According to PET-OMat-S (machine-learned potential), YScCr2O8 in I-4m2, #119 (remark: without LO-TO splitting) has a highest-frequency Γ mode without LO–TO splitting of 863 cm-1. According to GGA-PBEsol, ordered PbSe0.8Te0.2 in I4/mmm, #139 (remark: without LO-TO splitting) has a highest-frequency Γ mode without LO–TO splitting of 139 cm-1. At the GGA-PBEsol level, Co5Pt6Cu in Cmmm, #65 (remark: without LO-TO splitting) shows a highest-frequency Γ mode without LO–TO splitting of 264 cm-1. At the GGA-PBEsol level, Co3PdNi2 in P-6m2 (remark: without LO-TO splitting) shows a highest-frequency Γ mode without LO–TO splitting of 303 cm-1. At the MACE-MPA-0 (machine-learned potential) level, CaZnSbH in R-3m, #166 (remark: without LO-TO splitting) shows a highest-frequency Γ mode without LO–TO splitting of 1261 cm-1. According to MACE-MPA-0 (machine-learned potential), Fe9PtPd2 in P-3m1 (remark: without LO-TO splitting) has a highest-frequency Γ mode without LO–TO splitting of 211 cm-1. According to MACE-MPA-0 (machine-learned potential), MoRh2Cu in I4/mmm, #139 (remark: without LO-TO splitting) has a highest-frequency Γ mode without LO–TO splitting of 208 cm-1. According to GGA-PBEsol, Cs2MnBr6 in Fm-3m, #225 (remark: without LO-TO splitting) has a highest-frequency Γ mode without LO–TO splitting of 262 cm-1. At the GGA-PBEsol level, Nb2VSi2 in P4/mbm (remark: without LO-TO splitting) shows a highest-frequency Γ mode without LO–TO splitting of 493 cm-1. At the GGA-PBEsol level, RuFeIr3 in C2/m, #12 (remark: without LO-TO splitting) shows a highest-frequency Γ mode without LO–TO splitting of 279 cm-1. At the GGA-PBEsol level, Ba2Pt2In in C2/c, #15 (remark: without LO-TO splitting) shows a highest-frequency Γ mode without LO–TO splitting of 156 cm-1. At the PET-OMat-S (machine-learned potential) level, ZrAu2Al in P63/mmc, #194 (remark: without LO-TO splitting) shows a highest-frequency Γ mode without LO–TO splitting of 266 cm-1. According to GGA-PBEsol, AuAlS2 in C2/c, #15 (remark: without LO-TO splitting) has a highest-frequency Γ mode without LO–TO splitting of 452 cm-1. At the GGA-PBEsol level, CsCdInP2 in C2/m, #12 (remark: without LO-TO splitting) shows a highest-frequency Γ mode without LO–TO splitting of 335 cm-1. According to GGA-PBEsol, K2IrCl2Br4 in C2/m, #12 (remark: without LO-TO splitting) has a highest-frequency Γ mode without LO–TO splitting of 321 cm-1. According to MACE-MPA-0 (machine-learned potential), Ga3AlBAs5 in Cm, #8 (remark: without LO-TO splitting) has a highest-frequency Γ mode without LO–TO splitting of 424 cm-1. At the GGA-PBEsol level, KGeVCl6 in P312, #149 (remark: without LO-TO splitting) shows a highest-frequency Γ mode without LO–TO splitting of 308 cm-1. At the PET-OMAD-S (machine-learned potential) level, Pt3Ag5 in P4/mmm, #123 (remark: without LO-TO splitting) shows a highest-frequency Γ mode without LO–TO splitting of 183 cm-1. According to GGA-PBEsol, ScPtCu in I4mm (remark: without LO-TO splitting) has a highest-frequency Γ mode without LO–TO splitting of 261 cm-1. At the GGA-PBEsol level, Ca3ZnAl3Ge2 in P-62m (remark: without LO-TO splitting) shows a highest-frequency Γ mode without LO–TO splitting of 284 cm-1. At the r²SCAN level, SrIrCoO6 in P312, #149 (remark: without LO-TO splitting) shows a highest-frequency Γ mode without LO–TO splitting of 733 cm-1. At the GGA-PBEsol level, SrReO3 in C2/m, #12 (remark: without LO-TO splitting) shows a highest-frequency Γ mode without LO–TO splitting of 809 cm-1. According to MACE-MPA-0 (machine-learned potential), BaYPt2P2 in P-3m1, #164 (remark: without LO-TO splitting) has a highest-frequency Γ mode without LO–TO splitting of 255 cm-1. According to GGA-PBEsol, Mg5VO6 in C2/m, #12 (remark: without LO-TO splitting) has a highest-frequency Γ mode without LO–TO splitting of 559 cm-1.